First-principles data

Task: estimate the PET-OMat-S (machine-learned potential) result for ordered In0.6Ga0.4As in C2 (-1.2% (100) biaxial strain).
Answer: mean atomic volume 26.8 Å³ per atom